Within r2SCAN on HSE06 geometries, C on P's site next to a vacancy of P in zinc-blende InP [F-43m] (charge +1, spin 1/2, about Cs symmetry, nucleus: In with 3 P at 2.52 Å, 4.43 Å from the atom with the most spin, mean of 2 alike) (remark: this charge is never the stable one; the isotropic part lacks core polarization; in a test radical the isotropic part was over 25% off the all-electron value) is found to have a Fermi contact hyperfine parameter a of ¹¹⁵In of 80.0 MHz and an axial component of the ¹¹⁵In hyperfine tensor, (A∥ − a_iso)/2 of 38.7 MHz.
A Ga-on-In substitution adjacent to the F interstitial (Ga_In–Fᵢ) in c-indium oxide (charge 0, spin 1/2, on the In site with 6 O at a mean 2.18 Å, about C1 symmetry, nucleus: In with 6 O at 2.12 to 2.32 Å, 2.32 Å from the atom with the most spin) was studied in PBEsol on HSE06 geometries (remark: the isotropic part lacks core polarization), where its Fermi contact hyperfine parameter a of ¹¹⁵In equals -64.6 MHz and its axial component of the ¹¹⁵In hyperfine tensor, (A∥ − a_iso)/2 equals -1.79 MHz.
Within DD-PBE0 on HSE06 geometries, a W-on-Ga substitution (W_Ga) in IGZO (InGaZnO₄) [P2/m, No. 10] (Ga and Zn ordered in rows, charge +2, spin 1/2, about Cs symmetry, nucleus: In with 6 O at 2.12 to 2.29 Å, 3.69 Å from the atom with the most spin, mean of 2 alike) (remark: sensitive to the k-mesh; the isotropic part lacks core polarization) is found to have a Fermi contact hyperfine parameter a of ¹¹⁵In of 36.6 MHz and an axial component of the ¹¹⁵In hyperfine tensor, (A∥ − a_iso)/2 of 1.53 MHz.